Simulation summary

Within r2SCAN + T-matrix and Boltzmann transport, a substitutional antimony impurity at the silicon site in 4H-silicon carbide (4H, hex. Si site, net charge +1, excl. free-carrier scattering, orientation avg.) (remark: this method missed its lab check on dopants that give free carriers; the defect's scattering is probably a little low) is found to have a defect concentration for a 10% reduction in lattice thermal conductivity at 300 K of 1.6e+18 cm^-3 and a defect concentration for a 50% reduction in lattice thermal conductivity at 300 K of 4.7e+19 cm^-3.